DFT results

* diamond cubic Si in Fd-3m, Zn on Si's site next to interstitial Li, charge -1, C3v symmetry: HSE06 at r2SCAN's lattice defect bond length d_Li-Zn from a single-k-point calculation in the 64-site supercell 2.339 Å